Computed values

At the DFT (r2SCAN) level, Fe on Ga's site at the threading screw (c-type) dislocation in GaN in P63mc (Burgers vector [0001], line along [0001], lowest core structure found, one defect per 10.4 Å of line) (remark: this method missed its lab check in Si; an electronic state is unsure) shows a binding energy to the dislocation (positive = attractive) for a mid-gap Fermi level, charge state +1 at the core and 0 in the bulk of 1.14 eV, a binding energy to the dislocation in charge state +1 (positive = attractive) of 2.32 eV and a binding energy to the dislocation in charge state 0 (positive = attractive) of 0.98 eV. According to ωB97M-V//PBE0-D3(BJ), the gas-phase reaction Ga(tBu)Cl2 → GaHCl2 + Me2C=CH2 (remark: not checked against measurements) has a ΔH(298 K) of reaction of 98.9 kJ/mol, a ΔG_rxn at 298 K and 1 bar of 51 kJ/mol, a ΔG_rxn at 500 K and 1 bar of 16 kJ/mol and a ΔG_rxn at 700 K and 1 bar of -18 kJ/mol. According to ωB97X-D3(BJ), gaseous SiOF2 (name: difluorooxosilicon) has a Si–O interatomic distance of 1.501 Å, a silicon–fluorine distance (centre to ligand) of 1.569 Å, a F–Si–F interatomic angle of 105 ° and a bond angle ∠(F–Si–O) of 128 °. According to HISS, the Si_C defect near the polar-face SiO2/4H-SiC interface (5.8 Å into the 4H-SiC from interface 2, the C face, (000-1), of 4H-SiC against SiO2, at a site bonded to 4 Si, Fermi level at the VBM of 4H-SiC, against Si and graphite) (remark: one site in one model; not checked against measurements) has a ΔH_f (q = +2) of 4.12 eV, a ΔH_f (q = +1) of 3.89 eV and a ΔH_f (q = 0) of 4.35 eV. At the LC-ωPBE-D3(BJ)/SMD//B3LYP-D4 level, the H3PO4-assisted hydrolysis of the Si–Si bond in the silicon cluster model SiH(SiH3)2-SiH3 in aqueous solution (3 further explicit waters, etchant at 1 mol/L, associative path) (remark: this method missed its lab check) shows a G(reactant complex) − G(separated reactants) at 25 °C of 24.3 kJ/mol, a Gibbs free energy of the intermediate (adduct) relative to the separated reactants at 25 °C of 153.0 kJ/mol, a TS2 free energy referenced to the infinitely separated reactants (Si–Si bond rupture and H transfer, 25 °C) of 171.1 kJ/mol and a product-complex free energy at 25 °C, referenced to the free reactants of -15.7 kJ/mol. According to BEEF-vdW on rev-vdW-DF2 geometries, an ordered monolayer of the phosphonic acid C6H7O3P (R-PO(OH)2 → RPO3* + H2, R = phenyl) on bare Mo(110) (3.58 molecules per nm², 1 per cell) (remark: this kind of calculation missed its lab check; such changes were mostly too negative) has a change in work function after coating (Δφ) of -1.82 eV. According to scalar-relativistic ωB97M-V, a free pair of neutral palladium and platinum atoms (lowest electronic state found, head-on collision, by centre-of-mass energy) (remark: not checked against measurements; lacks spin-orbit coupling, which matters here) has a turning-point distance for a collision energy of 1 eV of 1.966 Å, a turning-point distance for a collision energy of 3 eV of 1.866 Å, a turning-point distance for a collision energy of 10 eV of 1.689 Å, a turning-point distance for a collision energy of 30 eV of 1.475 Å and a turning-point distance for a collision energy of 100 eV of 1.213 Å. According to ωB97M-V/SMD//B3LYP-D4, the aqueous cleavage of the B-N bond of B(OH)2-NHBH2 (a cluster model of boron nitride) by H3PO4 (3 further explicit waters, etchant at 1 mol/L, associative path) (remark: this method missed its lab check) has a gas-phase electronic component of the free-energy barrier at 25 °C of 19.5 kJ/mol, a contribution of implicit solvation to the free energy of activation at 25 °C of 15.2 kJ/mol, a ΔZPVE term in ΔG‡ (25 °C) of -1.3 kJ/mol, a thermal enthalpy part of the Gibbs energy barrier at 25 °C of -4.9 kJ/mol and an entropic contribution (−TΔS‡) to the Gibbs free energy of activation at 25 °C of 62.7 kJ/mol. At the ωB97X-D3(BJ) (ωB97X-V for some structures) level, an intermediate of the gas-phase oxidative addition MoCp(CO)(NO) + CH4 → MoH(CH3)Cp(CO)(NO) (singlet, with both the old and the new bonds) shows an entropy relative to the separated reactants at 298 K and 1 bar of -124.1 J/(mol K). According to harmonic transition-state theory on r2SCAN+rVV10//rev-vdW-DF2, the reaction Rh(acac)(cod)* → Rh(cyclo[CH2CH2CHCHCH2CHCHCH])(acac)* + H* on Rh(111) precovered with 3.8 NH per nm² (1.57 nm² cell, acac: acetylacetonate, cod: 1,5-cyclooctadiene) (remark: the same calculation in rev-vdW-DF2 missed its lab check on clean surfaces' barriers; the slab's lower magnetic state isn't used; may be too fast, as any rise to the separated fragments isn't counted) has a log10 of the rate constant of the forward reaction in s⁻¹ at 200 °C of 5.5, a log10 of the rate constant of the forward reaction in s⁻¹ at 300 °C of 6.8 and a log10 of the rate constant of the forward reaction in s⁻¹ at 400 °C of 7.7. According to r2SCAN with HSE06 band edges, Si in an interstitial position (Si_i) in monoclinic B4C in #8 (in the growth that favours it most, with chemical potentials relative to the elements of -0.08 eV for Si) (remark: a lower state may be missing; the guest may have taken a host atom's site; not checked against measurements) has a defect formation energy of the 0 charge state for E_F at the valence band edge of 6.21 eV, a defect formation energy of the -2 charge state for E_F at the valence band edge of 11.25 eV and a midgap formation energy of 6.21 eV. At the B2GP-PLYP-D3(BJ)//ωB97X-D3(BJ) level, the gas-phase dissociative ionization e⁻ + SiH2(NSi2H6) → SiH2 + NSi2H6⁺ (rearranged) + 2 e⁻ (remark: not checked against measurements) shows a thermochemical onset at 0 K of 9.55 eV. According to scalar-relativistic MP2, a free pair of neutral magnesium and silicon atoms (lowest electronic state found, head-on collision, by centre-of-mass energy) (remark: not checked against measurements) has a turning-point distance for a collision energy of 1 eV of 1.952 Å, a turning-point distance for a collision energy of 3 eV of 1.782 Å, a turning-point distance for a collision energy of 10 eV of 1.485 Å, a turning-point distance for a collision energy of 30 eV of 1.124 Å, a turning-point distance for a collision energy of 100 eV of 0.808 Å and a turning-point distance for a collision energy of 300 eV of 0.593 Å. At the r2SCAN-D4//PBE0-D3(BJ) level, the gas-phase reaction SnH3(iBu) → SnH3 + iBu shows a bond dissociation energy at 298 K (as an enthalpy) of 246.1 kJ/mol. According to PBEsol on HSE06 geometries, N on O's site next to a vacancy of O in HfO2 in Pca21 (charge 0, spin 1/2, on the O site with 3 Hf at a mean 2.10 Å and the O site with 4 Hf at a mean 2.18 Å, about C1 symmetry, nucleus: Hf with 6 O at 2.10 to 2.21 Å, with the most spin) (remark: the electron may be partly the host's own) has a spin density integrated over the atom's Voronoi cell of 0.264 electrons. At the DFT-LDA level, polar orthorhombic (Pca21) HfO2 with Sr on 6.25% of the cation sites and compensating vacancies on 3.12% of the O sites, with the dopants filling adjacent cation planes in turn, normal to the polar phase's b axis (stress-free, Hf30Sr2O62 cell, single domain, axis 1 the long one and 3 along the polarization as counted from fluorite) (remark: not checked against measurements) shows an e33 of -1.15 C/m², an e31 of -1.22 C/m², an e32 of -1.24 C/m², an e15 of -0.26 C/m² and an e24 of 0.54 C/m². At the r2SCAN on HSE06 geometries level, Cu on In's site in bixbyite In2O3 in Ia-3 (charge 0, spin 1, on the In site with 6 O at a mean 2.18 Å, about S6 symmetry, nucleus: In with 6 O at 2.13 to 2.24 Å, 3.81 Å from the atom with the most spin, mean of 6 alike) (remark: the isotropic part lacks core polarization) shows a Fermi contact hyperfine parameter a of ¹¹⁵In of -13.4 MHz and an axial hyperfine parameter b for indium-115 (with A∥ = a + 2b) of 1.30 MHz. According to r2SCAN+rVV10, single Au adatom on a free-standing pristine 1H-MoS2 monolayer (at the transition state for passing through) has an energy required to deform the sheet of 7.80 eV. At the ωB97X-D3(BJ) level, gaseous NHiPr⁻ (singlet, anion of: isopropylaminyl radical) shows a zero-point vibrational energy (ZPVE) of 2.854 eV. At the PBE0-D3(BJ) level, the gas-phase reaction Sn(C5Me5)2 → Sn(C5Me5) + C5Me5 (remark: not checked against measurements) shows a bond dissociation energy at 298 K (as an enthalpy) of 229.9 kJ/mol and an entropy of reaction, ΔS_rxn (T = 298 K, P = 1 bar) of 210 J/(mol K). According to r2SCAN+rVV10, the reaction MoO2Cl2 → MoO2Cl* + Cl* (dissociative adsorption) on pristine Ti(0001) surface (1.19 nm² cell) (remark: not checked against measurements; other bonds change too; r2SCAN+rVV10's magnetism here may be an artefact) has an overall reaction energy, from the separated reactants to the product of -9.54 eV. At the ωB97X-D3(BJ) level, gaseous Ti(OOH)I3 shows a dipole moment of 1.99 D. At the a collision-limit estimate on r2SCAN-D4//PBE0-D3(BJ) level, the gas-phase reaction [ZnMe(OEt)]2 → 2 ZnMe(OEt) (remark: not checked against measurements) shows a log10 of an upper bound on the high-pressure rate constant in s⁻¹ at 200 °C of 2.8, a log10 of an upper bound on the high-pressure rate constant in s⁻¹ at 300 °C of 5.7 and a log10 of an upper bound on the high-pressure rate constant in s⁻¹ at 400 °C of 7.8. At the LAK on r2SCAN geometries level, an O atom (bonded to 1 In and 2 Ga; 2.86 Å from the defect) at interstitial H (charge +1; as a hydroxyl; nearest metals Ga at 2.3 Å, Ga at 2.5 Å, Ga at 2.5 Å, In at 2.6 Å and Zn at 3.0 Å) in a-In–Ga–Zn–O with cation ratio In:Ga:Zn = 2:2:1 (remark: such values missed their lab check; a learned potential made the glass) shows a C_Q(¹⁷O) of 4.88 MHz.